Calculated properties

Within r²SCAN, substitutional Ru at the Al site of the Σ5 (210)[001] symmetric tilt grain boundary in CsCl-type NiAl (1 solute atom per 0.73 nm²) (remark: not checked against measurements) is found to have a segregation energy from a substitutional site in bulk NiAl (negative if bound) (most stable site) of -1.26 eV.